H added to a regular Si-Si bond near the interface of SiO2 on unstrained Si0.5Ge0.5(001) (z = 0.7 Å into Si0.5Ge0.5, with z = 0 at interface 2) was studied in HISS (remark: one site in one model; a metastable level in HSE06; the same calculation in HSE06 missed its lab check), where its E(+1/0) − EV, with EV of Si0.5Ge0.5 equals 0.67 eV.